## monoclinic K₂Sb₄O₁₁ (C2/m), calculated at 300 K
DFT-r2SCAN results
median phonon MFP for thermal transport: 1.6 nm
median heat-carrier speed: 1.4 km s⁻¹
median lifetime of heat-carrying phonons: 1.3 ps